Task: estimate the r2SCAN meta-GGA result for EuZnOSe (P63mc).
Answer: first-neighbor distance r(Zn–O) 1.90 angstrom, first-neighbor distance r(Eu–O) 2.39 angstrom and first-neighbor distance r(Zn–Se) 2.48 angstrom

Task: estimate the r2SCAN meta-GGA result for CuHf2Ge (P21/m).
Answer: first-neighbor distance r(Cu–Ge) 2.42 angstrom and first-neighbor distance r(Hf–Cu) 2.72 angstrom

Task: estimate the r2SCAN meta-GGA result for In5CuPtBa (Imm2).
Answer: first-neighbor distance r(Cu–In) 2.56 angstrom, first-neighbor distance r(Pt–In) 2.64 angstrom and first-neighbor distance r(Ba–Cu) 3.58 angstrom

Q: What does r2SCAN meta-GGA give for MoV6 (R-3)?
A: The nearest-neighbour V–V distance is 2.54 angstrom and the first-neighbor distance r(V–Mo) is 2.62 angstrom.

Q: What does r2SCAN meta-GGA give for Sr3Rh2Zn2 (Pbcm)?
A: The first-neighbor distance r(Rh–Zn) is 2.56 angstrom, the first-neighbor distance r(Sr–Rh) is 3.00 angstrom and the first-neighbor distance r(Sr–Zn) is 3.01 angstrom.

Task: estimate the r2SCAN meta-GGA result for Ni4ScBaP4 (P4/mmm).
Answer: first-neighbor distance r(Ni–P) 2.22 angstrom, first-neighbor distance r(Sc–P) 2.91 angstrom and first-neighbor distance r(Ba–P) 3.32 angstrom

Q: What does r2SCAN meta-GGA give for Rh5Ru2V (Fmm2)?
A: The first-neighbor distance r(V–Ru) is 2.59 angstrom, the first-neighbor distance r(Ru–Rh) is 2.64 angstrom and the nearest-neighbour Rh–Rh distance is 2.66 angstrom.

Task: estimate the r2SCAN meta-GGA result for Ti8Ca3S16 (C2/m).
Answer: first-neighbor distance r(Ti–S) 2.40 angstrom and first-neighbor distance r(Ca–S) 2.76 angstrom

Task: estimate the r²SCAN+rVV10 result for HgMnGa4Se8 (C2).
Answer: first-neighbor distance r(Ga–Se) 2.41 angstrom, first-neighbor distance r(Mn–Se) 2.54 angstrom and first-neighbor distance r(Hg–Se) 2.65 angstrom

Q: What does r2SCAN meta-GGA give for SnGa3In2 (C2/c)?
A: The nearest-neighbour Ga–Ga distance is 2.76 angstrom, the first-neighbor distance r(In–Ga) is 2.87 angstrom and the first-neighbor distance r(Ga–Sn) is 2.97 angstrom.

Q: What does r2SCAN meta-GGA give for Ag12Ca (I4/mmm)?
A: The nearest-neighbour Ag–Ag distance is 2.74 angstrom and the first-neighbor distance r(Ca–Ag) is 3.34 angstrom.

Q: What does r2SCAN meta-GGA give for Ru4ThY3 (R-3m)?
A: The first-neighbor distance r(Th–Ru) is 2.86 angstrom and the first-neighbor distance r(Y–Ru) is 2.92 angstrom.

Q: What does r2SCAN meta-GGA give for CaP3 (C2/m)?
A: The nearest-neighbour P–P distance is 2.18 angstrom and the first-neighbor distance r(Ca–P) is 2.94 angstrom.

Task: estimate the r2SCAN meta-GGA result for MoEuO4F (P21/c).
Answer: first-neighbor distance r(Mo–O) 1.73 angstrom and first-neighbor distance r(Eu–F) 2.26 angstrom

Q: What does r²SCAN+rVV10 give for LiTl3Zr2Se6 (C2/m)?
A: The first-neighbor distance r(Zr–Se) is 2.69 angstrom, the first-neighbor distance r(Li–Se) is 2.77 angstrom and the first-neighbor distance r(Tl–Se) is 3.19 angstrom.

Task: estimate the r²SCAN+rVV10 result for RhBa8P3Cl4 (R-3m).
Answer: first-neighbor distance r(Ba–Rh) 3.09 angstrom, first-neighbor distance r(Ba–P) 3.15 angstrom and first-neighbor distance r(Ba–Cl) 3.34 angstrom

Task: estimate the r²SCAN+rVV10 result for YbCmSe3 (Cmcm).
Answer: first-neighbor distance r(Yb–Se) 2.73 angstrom and dNN(Cm–Se) 2.88 angstrom

Q: What does r²SCAN+U give for RhCu3Tl2F12 (C2/m)?
A: The first-neighbor distance r(Cu–F) is 1.90 angstrom, the first-neighbor distance r(Rh–F) is 1.90 angstrom and the first-neighbor distance r(Tl–F) is 2.79 angstrom.

Task: estimate the r2SCAN meta-GGA result for RbNaLi6Si2O8 (C2/m).
Answer: first-neighbor distance r(Si–O) 1.64 angstrom, first-neighbor distance r(Li–O) 1.88 angstrom, first-neighbor distance r(Na–O) 2.52 angstrom and first-neighbor distance r(Rb–O) 2.92 angstrom

Q: What does r²SCAN+rVV10 give for UOI3 (C2/m)?
A: The first-neighbor distance r(U–O) is 2.19 angstrom and the first-neighbor distance r(U–I) is 2.88 angstrom.

Q: What does r2SCAN meta-GGA give for Hf4CNS2 (P-3m1)?
A: The first-neighbor distance r(Hf–N) is 2.26 angstrom, the first-neighbor distance r(Hf–C) is 2.28 angstrom and the first-neighbor distance r(Hf–S) is 2.63 angstrom.

Q: What does r²SCAN+rVV10 give for C5H17N2NaO11P2 (P-1)?
A: The first-neighbor distance r(Na–O) is 2.36 angstrom.

Q: What does r2SCAN meta-GGA give for SnAg3Mg (Cmcm)?
A: The nearest-neighbour Ag–Ag distance is 2.88 angstrom, the first-neighbor distance r(Mg–Ag) is 2.92 angstrom and the first-neighbor distance r(Ag–Sn) is 2.96 angstrom.

Q: What does r2SCAN meta-GGA give for PtIrSi (F-43m)?
A: The first-neighbor distance r(Ir–Si) is 2.44 angstrom and the first-neighbor distance r(Pt–Si) is 2.44 angstrom.

Q: What does r2SCAN meta-GGA give for Li2BaTiS4 (I-42m)?
A: The first-neighbor distance r(Ti–S) is 2.27 angstrom, the first-neighbor distance r(Li–S) is 2.53 angstrom and the first-neighbor distance r(Ba–S) is 3.19 angstrom.

Task: estimate the r²SCAN+rVV10 result for Np3Ba4S10 (I4/mmm).
Answer: first-neighbor distance r(Np–S) 2.61 angstrom and first-neighbor distance r(Ba–S) 3.04 angstrom

Task: estimate the r²SCAN+U result for Hg2MoF5 (C2/m).
Answer: first-neighbor distance r(Mo–F) 1.93 angstrom and first-neighbor distance r(Hg–F) 2.70 angstrom

Task: estimate the r²SCAN+rVV10 result for PbBa3Br8 (I4/mmm).
Answer: first-neighbor distance r(Pb–Br) 3.21 angstrom and first-neighbor distance r(Ba–Br) 3.30 angstrom

Q: What does r²SCAN+rVV10 give for Ag2PbMgCl6 (R3)?
A: The first-neighbor distance r(Mg–Cl) is 2.50 angstrom, the first-neighbor distance r(Ag–Cl) is 2.64 angstrom and the first-neighbor distance r(Pb–Cl) is 2.83 angstrom.

Q: What does r2SCAN meta-GGA give for Hf4ZnC2S (P-6m2)?
A: The first-neighbor distance r(Hf–C) is 2.27 angstrom, the first-neighbor distance r(Hf–S) is 2.64 angstrom and the first-neighbor distance r(Hf–Zn) is 2.96 angstrom.

Task: estimate the r2SCAN meta-GGA result for Na6(PO4)2·H2O (C2/c).
Answer: first-neighbor distance r(H–O) 0.99 angstrom, first-neighbor distance r(P–O) 1.54 angstrom and first-neighbor distance r(Na–O) 2.25 angstrom

Task: estimate the r2SCAN meta-GGA result for In2Ni3Mg2 (R-3m).
Answer: first-neighbor distance r(Mg–Ni) 2.55 angstrom and first-neighbor distance r(Ni–In) 2.62 angstrom